DFT results

Mg₄Mo₂O₉ (P3̄c1, #165)
functional: HSEsol
formation energy: -2.4 eV/atom

Ba8In2Ga (P-1)
functional: DFT-r2SCAN
formation energy: -0.3 eV/atom

LiAg₃ (I4/mmm, #139)
functional: DFT-r2SCAN
formation energy: -0.1 eV/atom

rock-salt SrO (Fm3̄m, #225)
functional: r²SCANh
formation energy: -3.0 eV/atom
lab value: formation enthalpy = -592 kJ/mol (298 K)

MgNiO2 (P4/mmm)
functional: r²SCAN+U
formation energy: -2.2 eV/atom

Ti₂O(PO₄)₂ (C2/m, #12)
functional: DFT-r2SCAN
formation energy: -2.8 eV/atom

Ag₃AsSe₄ (Pmn2₁, #31)
functional: DFT-r2SCAN
formation energy: -0.1 eV/atom

TlAg₄Se₃ (P4/mmm, #123)
functional: r²SCAN+rVV10
formation energy: -0.2 eV/atom

BiSbSeBr (R3̄m, #166)
functional: DFT-r2SCAN
formation energy: -0.5 eV/atom

LiSr2Fe2N3 (C2/c)
functional: DFT-r2SCAN
formation energy: -0.7 eV/atom

NiVO₄ (Cmcm, #63)
functional: DFT-r2SCAN
formation energy: -1.8 eV/atom

Li₅YS₄ (C2/m, #12)
functional: r²SCAN+rVV10
formation energy: -1.7 eV/atom

Ba₄In₂Te₂Se₅ (P4/mbm, #127)
functional: r²SCAN+rVV10
formation energy: -1.7 eV/atom

Zr3Ni4Si4 (Immm)
functional: DFT-r2SCAN
formation energy: -0.9 eV/atom

Ti₂NbPd (P4/mmm, #123)
functional: DFT-r2SCAN
formation energy: -0.3 eV/atom

Nd₂MgNiO₆ (R3̄, #148)
functional: r²SCAN+U
formation energy: -2.8 eV/atom

SrHg₃ (P6₃/mmc, #194)
functional: DFT-r2SCAN
formation energy: -0.5 eV/atom

Hf3Zr2N4 (C2/m)
functional: DFT-r2SCAN
formation energy: -1.7 eV/atom

BaTa4O6 (P4/mmm)
functional: DFT-r2SCAN
formation energy: -2.7 eV/atom

Mn₂FeTaO₆ (R3, #146)
functional: r²SCAN+U
formation energy: -2.4 eV/atom

Zr₃Tc₂Zn (P4/mmm, #123)
functional: DFT-r2SCAN
formation energy: -0.4 eV/atom

Sr8Bi5As (I-4)
functional: DFT-r2SCAN
formation energy: -1.1 eV/atom

Sc₃TaZn₃ (R3m, #160)
functional: DFT-r2SCAN
formation energy: -0.1 eV/atom

Fe3ZnC (R-3m)
functional: DFT-r2SCAN
formation energy: 0.1 eV/atom

Sc₆SeS₃ (P2₁/m, #11)
functional: DFT-r2SCAN
formation energy: -1.6 eV/atom

Sc₄Pd₂In₅ (Pbam, #55)
functional: DFT-r2SCAN
formation energy: -0.7 eV/atom

BaSi₂O₅ (Cmce, #64)
functional: DFT-r2SCAN
formation energy: -3.0 eV/atom
lab value: BaSi2O5 (Pnma): formation enthalpy = -609 kcal/mol (298 K)

ZrMoP (P6̄2m, #189)
functional: DFT-r2SCAN
formation energy: -1.1 eV/atom

SrHgSn (P6₃/mmc, #194)
functional: r²SCAN+rVV10
formation energy: -0.7 eV/atom

1T-PdTe₂
functional: vdW-DF3-opt2
formation energy: -0.3 eV/atom
lab value: formation enthalpy = -75.75 kJ/mol (298.15 K, solution calorimetry)

C₄H₇AsO₂S₂ (Fdd2, #43)
functional: r²SCAN+rVV10
formation energy: -0.3 eV/atom

Sn₂Sb₂Te₄S (P3̄m1, #164)
functional: HSE06+D3
formation energy: -0.2 eV/atom